BaSrAgBi in F-43m, No. 216 (biaxially strained by +1.5% in the (111) plane) was studied in HISS, where its calculated minimum vertical band gap equals 0.578 eV, its elastic strain energy equals 2.766 meV/atom and its average in-plane stress (σxx + σyy)/2 (tensile > 0) equals 0.821 GPa. SrLa in P4/nmm, No. 129 (in the CaLa lattice) was studied in DFT (LDA) (remark: doubtful), where its average electron speed at the Fermi level equals 2.296 10⁵ m/s. SrW2Si2C in P4/mmm, No. 123 was studied in DFT-PBEsol, where its V/N equals 16.2 Å³ per atom. Mo4WRu3 in P4/mmm, No. 123 was studied in MACE-MPA-0 (machine-learned potential), where its V/N equals 15.2 Å³ per atom. Within DFT-HSE06, ordered Mg0.25Hg0.75S0.5Te0.5 in R3m, No. 160 (+2% (0001) biaxial strain, out-of-plane dimension fixed) is found to have an elastic strain energy of 7.481 meV/atom and an average in-plane stress (σxx + σyy)/2 (tensile > 0) of 1.906 GPa. TiTaN in P4/nmm, No. 129 was studied in DFT-PBEsol, where its V/N equals 12.4 Å³ per atom. Within DFT-r2SCAN, Sr2SnBi2 in Cmc21, No. 36 is found to have a lowest zone-center optical phonon frequency (negative if imaginary) of 28.17 1/cm. ordered Si0.5Ge2.5Sb4 in Cc, No. 9 was studied in DFT-r2SCAN, where its formation enthalpy equals 0.24 eV per atom.